Calculated properties

Within PET-OMAD-S+D3(BJ) (machine-learned potential), WTeCl4 in P-1, No. 2 is found to have a bulk modulus B of 19 GPa.
Within PET-OMAD-S (machine-learned potential), Cd5S2Se3 in R3m, No. 160 is found to have a volume per atom of 27 Å³ per atom.
Within vdW-DF2, SiPtO4 in I41md, No. 109 is found to have a calculated electronic band gap of 1.3 eV.
akimotoite (MgSiO3) in R-3, No. 148 was studied in HSE06+D3(BJ), where its calculated electronic band gap equals 8.3 eV. As measured, MgSiO3 (enstatite, Pbca) has a band gap of 8.8 eV (300 K, normal-incidence specular reflectance).
Within SCAN0, antiferroelectric KCN (strained +6.75% in shear between [001] and [100]) is found to have a calculated electronic band gap of 7.9 eV.
Within r²SCAN, Ba2Zn2AsSbF2 in P4mm, No. 99 (-1.5% uniaxial strain parallel to [100]) is found to have an E_strained − E_unstrained of 1.434 meV/atom and a uniaxial normal stress (compression negative) of -1.359 GPa.
Within HSE, Nb2Ni in I4/mcm, No. 140 is found to have a DOS near E_F (about ±0.2 eV) of 0.868 states/eV per atom, a G_VRH of 59.89 GPa, a Young's modulus E in the Hill approximation of 164.0 GPa, an elastic stiffness coefficient c11 of 294.5 GPa, an elastic stiffness coefficient c12 of 196.8 GPa and an elastic stiffness coefficient c13 of 138.1 GPa.
Within r²SCAN, ZnIn2GeN4 in I-42m, No. 121 is found to have a volume per atom of 13 Å³ per atom.
Within r2SCAN+rVV10+SOC, CaGa3Al in I4mm, No. 107 is found to have a DOS near E_F (about ±0.2 eV) of 0.173 states/eV per atom.
TiRhCu in C2/c, No. 15 (+1.5% (010) biaxial strain) was studied in HSE, where its DOS near E_F (about ±0.2 eV) equals 0.325 states/eV per atom, its E_strained − E_unstrained equals 6.465 meV/atom and its average in-plane stress (σ_xx + σ_yy)/2 (tensile > 0) equals 4.890 GPa.
ZnTlAlSeTe3 in P1, No. 1 was studied in GGA-PBEsol, where its calculated electronic band gap equals 0.1 eV.
Within PET-MAD-S 1.6 (machine-learned potential), CsCl-type LiPd in Pm-3m (+3% biaxial strain in the (111) plane) (remark: without LO-TO splitting) is found to have a highest Γ-point phonon frequency of 401 cm-1.
Within r²SCAN, Sn5S2Te3 in Cm is found to have a hole conductivity effective mass (directional harmonic mean) of 0.095 m₀.
Within PBEsol+DMFT, Hf2NbRh6Zn3 in Immm, No. 71 (-1.5% uniaxial strain parallel to [010]) is found to have a maximum long-time d-shell magnetic moment in the paramagnetic phase of 0.104 μB, a max. instantaneous d moment of 1.680 μB and a QP mass enhancement of 1.091.
GaGeSb in R-3m, No. 166 was studied in LDA, where its bulk modulus B equals 58 GPa.
K2CoF2Br2 in C2/m, No. 12 (+2% (001) biaxial strain) was studied in HSE (remark: doubtful: two programs disagree under PBEsol), where its calculated electronic band gap equals 4.7 eV.